Calculated properties

r2SCAN+rVV10 gives the band of the O-H stretch of hydrogen-bonded OH bonded to Si (the lower in wavenumber of 2 such; one mode per cell) at the reacting site after the step Hf-O-H* + AlMe3 → Hf-O-AlMe2* + CH4 (earlier: HfCl4 binds at O-H and loses Cl as HCl, then H2O replaces the grafted group's Cl with OH, releasing HCl (three times)) on α-cristobalite SiO2(101) with 4.9 single silanols per nm² (1.6 nm² cell) (remark: such values missed their lab check in r2SCAN+rVV10; the product may have lower forms) an ω_harm of 3105 cm^-1 and a harmonic freq. (deuterated, H → D) of 2274 cm^-1.

r2SCAN+rVV10 gives a surface O atom (bonded to Ga, Zn and In, and to Zr of the adsorbate; 1.9 Å below the adsorbate-free surface's top heavy atom) beside the adsorbed product of the step O-H* + O-ZrCl3* → (O)2ZrCl2* + HCl (earlier: ZrCl4 binds at O-H and loses Cl as HCl) on am-InGaZnO₄ with a surface OH concentration of 6.9 per nm² (coverage 0.86 per nm²) (remark: one small patch, and a learned potential made the glass; the surface is metastable, as it has a lower form; the product may have lower forms) a d_O-Ga of 1.90 Å, a d_O-Zn of 1.95 Å, a d_O-In of 2.29 Å and a distance from surface O to the bonded Zr atom of the adsorbate of 2.43 Å.

r2SCAN+rVV10 predicts that the reaction Si-CH3 + HBr → Si-Br + CH4 of one molecule with one Si-CH3 bond in amorphous Si₄₀C₄₄H₆₀ (SiC:H, [H] = 42 at.%) (at one 1.87 Å bond picked for a low transition state, with the attacked Si bonded to 1 H and 3 C, and the leaving C to 3 H and 1 Si at angles of 107°, 112° and 114° to the bond, in the product) (remark: the glass is a bond-switching model) has a partial charge of the attacked silicon from Bader analysis of 2.64 e and a Bader charge on the Br atom of the molecule of -0.71 e.

LAK on r2SCAN geometries gives an In atom (neighbours O at 2.11, 2.13, 2.18, 2.22, 2.27 and 2.36 Å; nearest metal In at 3.07 Å; 4.39 Å from the defect) at an O vacancy with one H 2.1 Å away (charge 0; as H on metal; the missing O was bonded to 2 In, 1 Ga and 1 Zn; the metals nearest to the vacant site are In at 1.7 Å, In at 1.8 Å, Ga at 2.5 Å, Zn at 2.6 Å and Zn at 3.2 Å) in amorphous multicomponent oxide with In, Ga and Zn cations in a mole ratio of 2:1:3 (remark: a learned potential made the glass; this form is never the stable one in HSE06) a s-orbital spin population in the atom's PAW sphere of -0.001 electrons, a p-projected spin density integrated over the atomic PAW sphere of -0.001 electrons and a d component of the site-projected spin magnetisation (PAW sphere) of 0.000 electrons.

DFT (r2SCAN) gives an O atom (bonded to 3 In and 1 Zn at 2.03 to 2.27 Å) in amorphous In-Zn-O with In:Zn = 1:3 (defect-free, quenched sample 5) (remark: such values missed their lab check; a learned potential made the glass) a nuclear quadrupole coupling constant C_Q of ¹⁷O of 1.63 MHz and a quadrupole asymmetry parameter η of 0.20.

DFT (r2SCAN) predicts that the Si_Al-N_O complex in corundum (alumina) (charge -2) (remark: such values missed their lab check, which had only other elements) has an Al 2p initial-state CLS (binding-energy scale, perfect-crystal reference) of one atom at a distance of 2.4 Å from the defect centre of -1.30 eV, an Al 2p initial-state CLS (binding-energy scale, perfect-crystal reference) of one atom at a distance of 2.5 Å from the defect centre of -1.04 eV, an Al 2p initial-state CLS (binding-energy scale, perfect-crystal reference) of one atom at a distance of 2.7 Å from the defect centre of -1.04 eV, an Al 2p initial-state CLS (binding-energy scale, perfect-crystal reference) of one atom at a distance of 3.0 Å from the defect centre of -0.93 eV and an Al 2p initial-state CLS (binding-energy scale, perfect-crystal reference) of one atom at a distance of 3.3 Å from the defect centre of -1.41 eV.

DFT-PBEsol predicts that the band of the O-H stretch of OH bonded to Hf and two Zr (one mode per cell) at the reacting site after the step O-HfCl3* + H2O → O-HfCl2(OH)* + HCl (earlier: HfCl4 binds at O-H and loses Cl as HCl) on ZrO₂(1̄11) (monoclinic, hydroxylated, 4.5 bridging OH/nm²) (1.3 nm² cell) (remark: the product may have lower forms) has a bond length averaged over the stretching bonds of 0.977 Å.

DFT (r2SCAN) predicts that the Gaᵢ-P_N complex in wurtzite gallium nitride (charge +1, C1 symmetry, local vibrational mode: the highest of 4 found about its light atoms, in a phonon gap) (remark: its lab check passed, but had no case like this) has a harmonic vibrational wavenumber of 482 cm^-1.

r2SCAN+rVV10 gives the band of the umbrella of CH3 bonded to N (6 modes per cell) at the reacting site after the step S-H* + Hf(NMe2)4 → S-Hf(NMe2)3* + HNMe2 on Ge(100)-(2×1), with one SH and one H on each dimer, and every SH on the same side of the row (1.3 nm² cell) (remark: not checked against measurements; the product may have lower forms) an IR intensity per cell with the field normal to the surface of 4.4 km/mol.

PBEsol at r2SCAN's lattice gives the Oᵢ-Si_In complex in bixbyite indium oxide (Ia3̄, No. 206) (charge -1, C1 symmetry, local vibrational mode: the highest of 6 found about its light atoms, mainly a stretch of Si-O) (remark: its lab check passed, but had no case like this; further local modes may be missing) a harmonic vibrational wavenumber of 929 cm^-1.

transition-state theory with Eckart tunneling on PW6B95-D3(BJ)//ωB97X-D3(BJ) gives the gas-phase protolysis Ga(CH3)3 + HN(CH3)2 → Ga(N(CH3)2)(CH3)2 + CH4 (remark: the same calculation in ωB97M-V missed its lab check on rates) a log10 k at 100 °C (high-pressure limit, k in cm³ molecule⁻¹ s⁻¹) of -22.6, a log10 k at 200 °C (high-pressure limit, k in cm³ molecule⁻¹ s⁻¹) of -21.0, a log10 k at 300 °C (high-pressure limit, k in cm³ molecule⁻¹ s⁻¹) of -19.9 and a log10 k at 400 °C (high-pressure limit, k in cm³ molecule⁻¹ s⁻¹) of -19.1.

r2SCAN on HSE06 geometries predicts that the V_B-C_N complex in c-boron nitride (charge -1, spin 1/2, about Cs symmetry, nucleus: N with 3 B at 1.50 to 1.52 Å, with the most spin, mean of 2 alike) has an e²Qq/h (¹⁴N) of 0.77 MHz and a Voronoi atomic spin population ρ of 0.416 electrons.

r2SCAN + T-matrix and Boltzmann transport gives Zn on Si's site in beta-Si3N4 (P63/m) (neutral, 2 unpaired electrons, 1e20 defects/cm³, averaged over directions) (remark: this method missed its lab check; leaves out scattering by the defect's spin or reorientation; may not be converged in the phonon mesh; this method makes the pure crystal's conductivity far too high; the force constants are rough; sensitive to a small gap between the defect's levels) a κ_lat at room temperature with the defects modeled as pure mass disorder of 134 W m-1 K-1 and a κ_lat at room temperature with the defect modeled as a pure force-constant perturbation of 85.5 W m-1 K-1.

r2SCAN+rVV10 predicts that the CoSi₂(001)/Pca2_1-Hf₀.₅Zr₀.₅O₂(001)/CoSi₂(001) junction in short circuit with Si termination of both electrodes (8 cation planes thick, ordered alloy, fluorite-type CoSi2 strained to fit the film, abrupt single-domain model, polarization counted from cubic fluorite, with 1/2 O added and 1/2 H added for each outermost cation at its top interface, polarized toward the top interface, at the interface that the polarization points toward) (remark: not checked against measurements; the electrode is strained by up to 5.1%; an electrode reconstructed) has a density of atomic contacts across the interface between film-side H and electrode-side Si of 3.8 per nm², a closest H(film)···Si(electrode) contact of 1.68 Å, a mean contact distance between the film's hydrogen and the electrode's silicon atoms of 1.68 Å, a density of atomic contacts across the interface between film-side O and electrode-side Si of 11.4 per nm², a closest O(film)···Si(electrode) contact of 1.72 Å and a mean contact distance between the film's oxygen and the electrode's silicon atoms of 1.75 Å.

harmonic transition-state theory on optB88-vdW//rev-vdW-DF2 gives the reaction Al(C2H5)Cl2* → AlCl2* + C2H5* on Al/Cu-terminated θ-CuAl2(101) (remark: the same calculation in rev-vdW-DF2 missed its lab check on barriers) a lg(k_fwd/s⁻¹) at 200 °C of 3.6, a lg(k_fwd/s⁻¹) at 300 °C of 5.2, a lg(k_fwd/s⁻¹) at 400 °C of 6.3, a log10 of the reverse rate constant in s⁻¹ at 300 °C, per site at unit coverages of 6.7 and a log10 of the reaction probability per incident gas molecule at 300 °C of 0.0.

HSE06-D3(BJ) on r2SCAN+rVV10 geometries predicts that a bilayer of H-MoSeTe (Te-Mo-Se from the bottom) on H-MoSeTe (Se-Mo-Te from the bottom) midway between AbA BaB and AbA CbC stacking (sites lettered from the bottom, anions in capitals) (remark: not checked against measurements; sensitive to the layer spacing, which this method didn't relax) has a ΔE_tot w.r.t. AbA BaB stacking of 73.58 meV per unit cell.

harmonic transition-state theory on rev-vdW-DF2 predicts that Si₂H₆* dissociating to SiH₃SiH₂* + H* on Co/Si-terminated CoSi(100) at 1.3 iPr-amd/nm² (1.56 nm² cell, iPr-amd: N,N'-diisopropylacetamidinate) (remark: this method missed its lab check on clean surfaces' barriers) has a log10 of the reverse rate constant in s⁻¹ at 300 °C, per site at unit coverages of 3.7 and a log10 γ (reaction probability per gas-phase collision with the surface, no blocking by the layer, 300 °C) of 0.0.

DFT (r2SCAN) gives the Hᵢ-V_S complex in 2H-molybdenum disulfide (2H polytype, at the measured lattice, charge -1, C3v symmetry, atom: the defect's H, with 3 Mo and 1 S as neighbours) an Einstein wavenumber ν̃_E in the stiffest direction with the remaining atoms held fixed of 1115 cm^-1, an Einstein wavenumber along the intermediate principal axis (all other atoms fixed) of 542 cm^-1 and a ν̃_E (softest axis, all other atoms fixed) of 531 cm^-1.

DD-r2SCAN predicts that the Hᵢ-V_O complex in HZO (HfZrO₄) (Pc, No. 7) (on the O site with 2 Hf + 2 Zr neighbours at a mean 2.19 Å, net spin 1 μB at charge 0 and 0 μB at charge -1, in a metastable form at charge 0) (remark: one charge is never the lowest (negative U); such values missed their lab check) has a vertical optical emission energy, conduction band to defect, charge 0 before capture of 0.19 eV and a vertical optical ionization energy, electron to the conduction band, initial charge state -1 of 2.24 eV.

r2SCAN+rVV10 gives the reaction H(surface) + HCl(g) → Cl(surface) + H2(g) on diamond(111), with one H on each top C atom, after replacing 9.1 H per nm² by Cl (0.88 nm² cell) (remark: this method missed its lab check on metals) a coverage-averaged reaction energy, 0 → this coverage of 1.27 eV and a mean energy of reaction for raising the coverage from 4.6 per nm² to this value of 1.91 eV.

G0W0@ωB97X-D3(BJ)//ωB97X-D3(BJ) gives gaseous SnCl2(OMe2) (name: dichloro(dimethyl ether)tin) a binding energy of occupied level 1, counted from the highest, with levels of like energy grouped of 9.3 eV.

LAK with a full core hole on r2SCAN geometries gives an O atom (neighbours Ga at 1.87 Å (which has 4 O), Zn at 1.88 Å (3 O), In at 2.07 Å (5 O); 3.83 Å from the defect) at an O vacancy (charge 0; the missing O was bonded to 2 In, 1 Ga and 1 Zn; nearest metals In at 1.8 Å, Zn at 1.9 Å, In at 2.3 Å, Zn at 3.2 Å and Ga at 3.2 Å) in amorphous multicomponent oxide with In, Ga and Zn cations in a mole ratio of 1:3:2 (remark: such values missed their lab check; a learned potential made the glass; includes a lasting rearrangement of the glass) an O K-edge XANES onset shift (same atom, with defect minus without) of -0.45 eV and a shift in the center of gravity of the O K-edge absorption relative to the same atom without the defect of 0.35 eV.

harmonic transition-state theory on RPBE//rev-vdW-DF2 gives the reaction Al(N(CH3)2)2(iPr-amd)* → Al(N(CH3)2)(iPr-amd)* + N(CH3)2* on Al-terminated Ni2Al3(10-11) (iPr-amd: N,N'-diisopropylacetamidinate) a lg(k_fwd/s⁻¹) at 200 °C of 9.7, a lg(k_fwd/s⁻¹) at 300 °C of 10.3, a lg(k_fwd/s⁻¹) at 400 °C of 10.7, a log10 of the reverse rate constant in s⁻¹ at 300 °C, per site at unit coverages of 4.8 and a log10 of the reaction probability per incident gas molecule at 300 °C of -11.2.

RPBE//r2SCAN+rVV10 predicts that the reaction AlMe3 → AlMe2* + Me* (dissociative adsorption) on bare Cu2O(111) (1.24 nm² cell) (remark: r2SCAN+rVV10 missed its lab check on barriers; the reference surface relaxed to a lower form; the saddle covers only part of the step) has an E(TS) − E(adsorbed reactants) of 0.41 eV, an energy of the transition state with respect to the infinitely separated reactants of -0.62 eV and a reverse barrier of 0.30 eV.